r²SCAN run on zinc-blende GaP (F-43m), Cd on Ga's site next to Mg on Ga's site, in its lowest form at each charge (remark: the pair may not be bound; not checked against measurements) finished: (−/2−) CTL above the VBM = 0.38 eV, pressure coefficient of the (-1/-2) charge transition level with respect to the valence band edge = 3 meV/GPa, pressure derivative of the (-1/-2) level depth below the conduction-band minimum = -22 meV/GPa
r²SCAN with HSE06 band edges run on Al7ScN8 (Cm), vanadium-on-scandium substitution, alloy with ordered site occupancies (remark: less sure for a partly filled d or f shell; the host's gap may be too narrow; this method missed its lab check) finished: (2+/+) CTL above the VBM = 2.02 eV, (2+/+) CTL below the CBM = 3.32 eV, (+/0) CTL above the VBM = 2.88 eV, (+/0) CTL below the CBM = 2.47 eV, (0/−) CTL above the VBM = 5.02 eV, (0/−) CTL below the CBM = 0.32 eV
DD-RSH-CAM run on ZrPbO3 (Pbam), cadmium-on-zirconium substitution finished: (0/2−) CTL above the VBM = 0.94 eV, (0/2−) CTL below the CBM = 3.48 eV
r²SCAN with HSE06 band edges run on GaAl7N8 (Cm), Pb on Ga's site, an ordered alloy (remark: spin-orbit coupling matters here, and is left out; the host's gap may be too narrow; this method missed its lab check) finished: (+/0) CTL above the VBM = 3.42 eV, (+/0) CTL below the CBM = 1.81 eV, (0/−) CTL above the VBM = 3.74 eV, (0/−) CTL below the CBM = 1.49 eV
HSE06 run on quartz (SiO2) (P3221), silver-on-silicon substitution, total magnetization (μB): 1 for q = 0, 0 for q = -1 finished: (0/−) CTL above the VBM = 2.24 eV, (0/−) CTL below the CBM = 5.58 eV
r²SCAN with HSE06 band edges run on AlGa3P4 (P-43m), germanium-on-gallium substitution, alloy with ordered site occupancies (remark: this method missed its lab check) finished: (+/0) CTL above the VBM = 2.11 eV, (+/0) CTL below the CBM = 0.18 eV
r²SCAN run on interstitial oxygen in amorphous In2O3, site hosting a peroxo group at defect charge 0, one O bound to two In (2.15, 2.40 Å) and the other to three In (2.20, 2.23, 2.26 Å) (remark: a learned potential made the glass; not checked against measurements, and a related check on crystals missed; one site in one model) finished: (0/2−) CTL above the VBM = 0.33 eV
DD-r²SCAN run on diamond cubic Si, substitutional gold impurity next to a substitutional boron impurity, lowest-energy structure taken separately for each charge (remark: the spin is unsure; the pair may not be bound) finished: (0/−) CTL above the VBM = 0.55 eV, pressure coefficient of the (0/-1) charge transition level with respect to the valence band edge = 13 meV/GPa, pressure derivative of the (0/-1) level depth below the conduction-band minimum = -30 meV/GPa